{"formula": "rhombohedral graphite (carbon)", "sg": "R-3m, No. 166", "case": "initial space group R-3m, form 1", "xc": "rev-vdW-DF2", "bulk modulus B0 [GPa]": 160, "measured": "C (diamond, Fd-3m): bulk modulus = 443 GPa (polycrystal, CVD diamond)"}